First-principles data

Calculations on an In atom (bonded to 5 O; 3.99 Å from the defect) at an O vacancy (charge 0; the missing O was bonded to 2 Ga and 1 Zn; nearest metals Ga at 1.5 Å, Zn at 1.8 Å, In at 2.5 Å, Ga at 3.0 Å and Zn at 3.2 Å) in amorphous 2:3:1 indium-gallium-zinc oxide with LAK on r2SCAN geometries (remark: such values missed their lab check, which had only other elements; a learned potential made the glass) yield a quadrupole coupling C_Q of ¹¹⁵In of -352 MHz. With r²SCAN, we obtain for an In atom (neighbours O at 2.04, 2.05, 2.14 and 2.31 Å; nearest metal Ga at 3.09 Å; 2.71 Å from the defect) at an O vacancy (charge +2; the missing O was bonded to 2 In and 1 Ga; nearest metals Ga at 2.1 Å, In at 2.5 Å, In at 2.7 Å, In at 3.1 Å and In at 3.2 Å) in amorphous In-Ga oxide (In:Ga = 3:1) (remark: such values missed their lab check, which had only other elements; a learned potential made the glass) a quadrupole coupling C_Q of ¹¹⁵In of 458 MHz and a field-gradient asymmetry η of 0.62. With LAK on r2SCAN geometries, we obtain for an In atom (bonded to 5 O; 2.14 Å from the defect) at an O vacancy with one H 3.5 Å away (charge -1; as H on metal; the missing O was bonded to 2 In and 1 Ga; the metals nearest to the vacant site are In at 1.7 Å, In at 1.8 Å, In at 2.1 Å, In at 3.0 Å and In at 3.6 Å) in amorphous 4:1:1 indium-gallium-zinc oxide (remark: such values missed their lab check, which had only other elements; a learned potential made the glass; it may ionize in a larger cell; metals trap two of the electrons, and in HSE06 such forms are almost never as stable as charge +1) a quadrupole coupling C_Q of ¹¹⁵In of -197 MHz. Calculations on an In atom (neighbours O at 2.14, 2.14, 2.19, 2.20 and 2.39 Å; H at 1.78 Å; nearest metal In at 2.97 Å; 1.78 Å from the defect) at interstitial H (charge -1; as H on metal; nearest metals In at 1.8 Å, In at 1.9 Å, In at 2.9 Å, In at 3.0 Å and Ga at 3.7 Å) in amorphous In-Ga mixed oxide with a molar In-to-Ga ratio of 2:1 with r²SCAN (remark: such values missed their lab check, which had only other elements; a learned potential made the glass; usually not the lowest form at this charge) yield a quadrupole coupling C_Q of ¹¹⁵In of -88 MHz and a field-gradient asymmetry η of 0.55. With r²SCAN, we obtain for an In atom (bonded to 5 O and 1 H; to 5 O without the defect; 2.03 Å from the defect) at interstitial H (charge -1; as H on metal; nearest metals Zn at 1.6 Å, In at 2.0 Å, Zn at 2.4 Å, Zn at 2.6 Å and Zn at 3.2 Å) in amorphous In-Ga-Zn oxide (In:Ga:Zn = 5:1:6) (remark: such values missed their lab check, which had only other elements; a learned potential made the glass; usually not the lowest form at this charge; includes a lasting rearrangement of the glass) a quadrupole coupling C_Q of ¹¹⁵In of 254 MHz and a field-gradient asymmetry η of 0.10. With LAK on r2SCAN geometries, we obtain for an In atom (bonded to 5 O; to 6 O without the defect; 2.28 Å from the defect) at an O vacancy (charge +2; the missing O was bonded to 1 In and 2 Ga; nearest metals In at 2.3 Å, Ga at 2.5 Å, Ga at 2.9 Å, Ga at 3.1 Å and Ga at 3.3 Å) in amorphous In-Ga mixed oxide with a molar In-to-Ga ratio of 1:5 (remark: such values missed their lab check, which had only other elements; a learned potential made the glass; includes a lasting rearrangement of the glass) a quadrupole coupling C_Q of ¹¹⁵In of -189 MHz. With r²SCAN, we obtain for an In atom (bonded to 6 O; 2.42 Å from the defect) at an O vacancy (charge +2; the missing O was bonded to 3 In; nearest metals In at 2.0 Å, In at 2.3 Å, In at 2.4 Å, Ga at 3.1 Å and Ga at 3.4 Å) in amorphous 3:2:1 indium-gallium-zinc oxide (remark: such values missed their lab check, which had only other elements; a learned potential made the glass) a quadrupole coupling C_Q of ¹¹⁵In of 98 MHz and a field-gradient asymmetry η of 0.86. Calculations on an In atom (bonded to 5 O; 3.03 Å from the defect) at an O vacancy (charge 0; the missing O was bonded to 1 In and 2 Zn; nearest metals Zn at 1.6 Å, Zn at 1.6 Å, In at 2.1 Å, Zn at 2.8 Å and In at 3.0 Å) in amorphous 1:1:2 indium-gallium-zinc oxide with HSE06 on r2SCAN geometries (remark: such values missed their lab check, which had only other elements; a learned potential made the glass) yield a quadrupole coupling C_Q of ¹¹⁵In of 204 MHz. With LAK on r2SCAN geometries, we obtain for an In atom (bonded to 6 O; 3.27 Å from the defect) at interstitial H (charge +1; as a hydroxyl; nearest metals Ga at 2.4 Å, Ga at 2.5 Å, In at 2.6 Å, Ga at 2.9 Å and In at 3.3 Å) in amorphous In-Ga mixed oxide with a molar In-to-Ga ratio of 1:2 (remark: such values missed their lab check, which had only other elements; a learned potential made the glass; includes a lasting rearrangement of the glass) a quadrupole coupling C_Q of ¹¹⁵In of 192 MHz. With HSE06 on r2SCAN geometries, we obtain for an In atom (bonded to 5 O; to 4 O without the defect; 3.52 Å from the defect) at an O vacancy holding one H (charge -1; as H on metal; the missing O was bonded to 3 Ga; nearest metals Ga at 1.7 Å, Ga at 2.0 Å, Ga at 2.2 Å, Ga at 3.0 Å and Zn at 3.3 Å) in InGaZnO₄ quenched into the amorphous state at 3 K ps⁻¹ (remark: such values missed their lab check, which had only other elements; a learned potential made the glass; metals trap two of the electrons, and in HSE06 such forms are almost never as stable as charge +1) a quadrupole coupling C_Q of ¹¹⁵In of -162 MHz. Calculations on an In atom (bonded to 6 O; 3.84 Å from the defect) at interstitial H (charge +1; as a hydroxyl; nearest metals Zn at 2.4 Å, Zn at 2.4 Å, Zn at 2.5 Å, Zn at 2.6 Å and Zn at 2.7 Å) in amorphous In-Zn mixed oxide with a molar In-to-Zn ratio of 1:5 with HSE06 on r2SCAN geometries (remark: such values missed their lab check, which had only other elements; a learned potential made the glass; includes a lasting rearrangement of the glass) yield a quadrupole coupling C_Q of ¹¹⁵In of 85 MHz. With HSE06 on r2SCAN geometries, we obtain for an In atom (bonded to 5 O; to 6 O without the defect; 2.83 Å from the defect) at an O vacancy holding one H (charge +1; as H on metal; the missing O was bonded to 3 In and 1 Ga; nearest metals Ga at 1.9 Å, In at 2.3 Å, In at 2.5 Å, In at 2.8 Å and In at 3.5 Å) in amorphous 10:1:1 indium-gallium-zinc oxide (remark: such values missed their lab check, which had only other elements; a learned potential made the glass) a quadrupole coupling C_Q of ¹¹⁵In of 274 MHz. Calculations on an In atom (bonded to 6 O; 3.42 Å from the defect) at an O vacancy (charge +2; the missing O was bonded to 1 In, 1 Ga and 1 Zn; nearest metals In at 2.1 Å, Ga at 2.1 Å, Zn at 2.4 Å, In at 3.2 Å and Ga at 3.3 Å) in amorphous 3:1:1 indium-gallium-zinc oxide with HSE06 on r2SCAN geometries (remark: such values missed their lab check, which had only other elements; a learned potential made the glass; the sign means little, as η is near 1) yield a quadrupole coupling C_Q of ¹¹⁵In of 150 MHz. Calculations on an In atom (bonded to 4 O at 2.03 to 2.18 Å) in amorphous In-Ga-Zn oxide (In:Ga:Zn = 2:1:2) (defect-free, quenched sample 6) with LAK on r2SCAN geometries (remark: such values missed their lab check, which had only other elements; a learned potential made the glass) yield a quadrupole coupling C_Q of ¹¹⁵In of 232 MHz. Calculations on an In atom (bonded to 6 O at 2.13 to 2.29 Å) in amorphous In-Zn mixed oxide with a molar In-to-Zn ratio of 1:1 (defect-free, quenched sample 5) with r2SCAN with semicore states (remark: such values missed their lab check, which had only other elements; a learned potential made the glass; the sign means little, as η is near 1) yield a quadrupole coupling C_Q of ¹¹⁵In of -192 MHz. With LAK on r2SCAN geometries, we obtain for an In atom (bonded to 5 O; to 6 O without the defect; 2.48 Å from the defect) at an O vacancy holding one H (charge +1; as H on metal; the missing O was bonded to 2 In, 1 Ga and 1 Zn; nearest metals Ga at 1.7 Å, In at 2.2 Å, In at 2.5 Å, Zn at 2.5 Å and Ga at 3.2 Å) in amorphous In-Ga-Zn oxide (In:Ga:Zn = 2:1:3) (remark: such values missed their lab check, which had only other elements; a learned potential made the glass) a quadrupole coupling C_Q of ¹¹⁵In of 242 MHz.